BLYP+D3(BJ) gives CaSrH4 in Pmc21 a conduction-band effective mass of 0.69 m₀. DFT (LDA) predicts that a freestanding sheet of rhombohedral Bi2Te3 in R-3m (2 ML) has a conduction-band effective mass of 0.08 m₀. DFT (r2SCAN) predicts that CdZn5Mg2O8 in P1 has a conduction-band effective mass of 0.24 m₀. rev-vdW-DF2 predicts that Ge2SSe in Pmc21 has a conduction-band effective mass of 0.24 m₀. DFT-PBEsol predicts that Al3In3WO12 in R3 has a conduction-band effective mass of 0.35 m₀. DFT (r2SCAN) gives Sn2Zr2Sr3BaO12 in I4mm a conduction-band effective mass of 0.33 m₀. DFT-PBE gives NaLiI6O16 in P-4 (remark: doubtful) a conduction-band effective mass of 1.29 m₀. DFT-PBE predicts that Ag2Na4SbAs in Amm2 (remark: doubtful) has a conduction-band effective mass of 0.20 m₀.